Q: What does PET-OMAD-S+D3(BJ) (machine-learned potential) give for TiF2Br2 [Cmmm] (ε_biax = +1% in the (010) plane)?
A: The energy relative to the unstrained structure is 2.271 meV/atom and the mean in-plane stress σ∥ (positive = tensile) is 1.509 GPa.

Task: estimate the GFN1-xTB (tight binding) result for Ga3PO7 [R3m] (ε_biax = +2% in the (0001) plane).
Answer: energy relative to the unstrained structure 6.281 meV/atom and mean in-plane stress σ∥ (positive = tensile) 4.188 GPa

Q: What does GFN1-xTB (tight binding) give for Ga5AlN6 [P3m1] (ε_biax = -1.2% in the (10-10) plane)?
A: The energy relative to the unstrained structure is 2.325 meV/atom and the mean in-plane stress σ∥ (positive = tensile) is -2.451 GPa.

Q: What does GGA-PBEsol give for MgZnTe2 [R3m] (-1.5% uniaxial strain along [11-20])?
A: The energy relative to the unstrained structure is 1.070 meV/atom and the tension-positive uniaxial stress is -0.726 GPa.

Task: estimate the PET-OMAD-S (machine-learned potential) result for SnSi4C5 [R3m] (applied [1-100]–[0001] shear of +4.5%).
Answer: energy relative to the unstrained structure 8.449 meV/atom and τ 5.159 GPa

Task: estimate the GGA-PBE result for RbSrLaTeO6 [F-43m] (ε_biax = +1.6% in the (111) plane) (remark: doubtful: the cells may differ in a second way, such as a distortion that only some of them made, so their differences needn't come from the stated change).
Answer: energy relative to the unstrained structure -1.036 meV/atom and mean in-plane stress σ∥ (positive = tensile) 1.458 GPa

Q: What does GGA-PBEsol give for orthorhombic Ag3Sn (ε_biax = +1.5% in the (010) plane) (remark: doubtful)?
A: The energy relative to the unstrained structure is 3.656 meV/atom.

Task: estimate the SevenNet-l3i5 (machine-learned potential) result for tetragonal Zn3P2 (ε = +1.6% along [100], all other strain components zero).
Answer: energy relative to the unstrained structure 1.509 meV/atom and tension-positive uniaxial stress 1.567 GPa

Q: What does SevenNet-l3i5 (machine-learned potential) give for Al2CTe [R3m] (under uniaxial strain of -3% in the [1-100] direction)?
A: The energy relative to the unstrained structure is 5.722 meV/atom and the tension-positive uniaxial stress is -3.238 GPa.

Q: What does PET-OMat-S (machine-learned potential) give for Al2PAs [R3m] (ε_biax = -0.5% in the (0001) plane)?
A: The energy relative to the unstrained structure is 0.553 meV/atom and the mean in-plane stress σ∥ (positive = tensile) is -0.823 GPa.

Task: estimate the PET-OMat-S (machine-learned potential) result for Ga3As2Sb [Imm2] (-0.75% biaxial strain in the (001) plane).
Answer: energy relative to the unstrained structure 0.886 meV/atom and mean in-plane stress σ∥ (positive = tensile) -0.724 GPa

Task: estimate the PET-OMat-S (machine-learned potential) result for HgZn3S4 [P3m1] (+1.5% biaxial (0001) strain at constant perpendicular cell length).
Answer: energy relative to the unstrained structure 4.043 meV/atom and mean in-plane stress σ∥ (positive = tensile) 1.944 GPa

Q: What does PBE+D3(BJ) give for Sb4S3Te3 [C2/m] (ε_biax = +1% in the (001) plane)?
A: The energy relative to the unstrained structure is 1.045 meV/atom and the mean in-plane stress σ∥ (positive = tensile) is 0.607 GPa.

Task: estimate the GGA-PBEsol result for a 2D slab of BiSbTe3 (uniaxially strained in-plane by +1.5%, normal to a shortest lattice vector, remaining dimensions unchanged).
Answer: energy relative to the unstrained structure 1.145 meV/atom and 2D uniaxial stress σ (positive in tension) 0.869 N/m

Task: estimate the rigid-ion Morse (force field) result for Ba2SrTi3O9 [Cmmm] (under uniaxial strain of +1.2% in the [100] direction).
Answer: energy relative to the unstrained structure 1.301 meV/atom and tension-positive uniaxial stress 2.740 GPa

Task: estimate the SevenNet-0 (machine-learned potential) result for SiO2 [I41/amd] (+4.5% biaxial strain in the (100) plane, other dimensions held).
Answer: energy relative to the unstrained structure 45.04 meV/atom and mean in-plane stress σ∥ (positive = tensile) 17.50 GPa

Q: What does PET-OMAD-S (machine-learned potential) give for high-temperature clinoenstatite (MgSiO3) (under uniaxial strain of +1% in the [010] direction)?
A: The energy relative to the unstrained structure is 0.398 meV/atom and the tension-positive uniaxial stress is 1.175 GPa.

Task: estimate the r²SCAN result for NbFeSb [F-43m] (applied [001]–[110] shear of +4.5%).
Answer: energy relative to the unstrained structure 7.901 meV/atom and τ 3.244 GPa

Q: What does PET-MAD-S 1.6 (machine-learned potential) give for IrNi3Si8 [R-3m] (ε_biax = +1.2% in the (0001) plane)?
A: The energy relative to the unstrained structure is 2.638 meV/atom and the mean in-plane stress σ∥ (positive = tensile) is 2.458 GPa.

Task: estimate the PET-OMat-S (machine-learned potential) result for Ba3Cd2Sb4 [C2/m] (+2% uniaxial strain along [010], other dimensions held).
Answer: energy relative to the unstrained structure 2.335 meV/atom and tension-positive uniaxial stress 1.026 GPa

Q: What does PET-OMAD-S (machine-learned potential) give for TaNbV2O10 [P4] (applied [100]–[001] shear of +1.12%)?
A: The energy relative to the unstrained structure is 0.173 meV/atom and the τ is 0.387 GPa.

Q: What does GGA-PBEsol give for HfZr3O8 [Amm2] (ε_biax = -1.5% in the (001) plane)?
A: The energy relative to the unstrained structure is 9.664 meV/atom and the mean in-plane stress σ∥ (positive = tensile) is -9.138 GPa.

Task: estimate the RPBE result for Ni2GeSi [Pmc21] (-1.2% uniaxial strain along [100]) (remark: doubtful: it includes the strain energy of another functional's geometry).
Answer: energy relative to the unstrained structure 1.622 meV/atom

Q: What does GGA-PBEsol give for hexagonal diamond Si (-2.25% biaxial (0001) strain at constant perpendicular cell length)?
A: The energy relative to the unstrained structure is 16.09 meV/atom and the mean in-plane stress σ∥ (positive = tensile) is -5.906 GPa.